Computed values

Cs2PdCl4 [Immm] / HSEsol / calculated least direct gap 3.60 eV / density 2.75 g/cm³; vs experiment: Cs2PdCl4 (tetragonal, P4/mmm): density = 3.39 g/cm³